Calculated properties

bare Ta(110), surface Ta atom (bonded to 10 Ta, and to N of the adsorbate; 0.1 Å above the adsorbate-free surface's top heavy atom) beside intact adsorbed pyridine, coverage 0.81 per nm² by PBEsol ΔSCF on r2SCAN+rVV10 geometries (remark: its lab check passed, but had no case like this) -> core-level Ta 4f7/2 binding energy (from the Fermi level, calibrated to one measured line) 22.26 eV, core-level Ta 4f7/2 binding-energy shift (relative to the substrate's own line) 0.69 eV
clean cubic TaN(100) in a distorted geometry, surface Ta atom (bonded to 5 N, and to F of the adsorbate; 0.5 Å below the adsorbate-free surface's top heavy atom) beside reacted CF (split into C (on N and Ta) and F (on Ta)), 0.65 nm⁻² coverage by PBEsol ΔSCF on r2SCAN+rVV10 geometries (remark: its lab check passed, but had no case like this; the thin slab distorts; the surface is metastable, as it has a lower form; the slab is probably too thin, so it may be 0.4 eV off; its calibration, in a metal, may not carry over; other products may be lower) -> core-level Ta 4f7/2 binding energy (from the Fermi level, calibrated to one measured line) 24.15 eV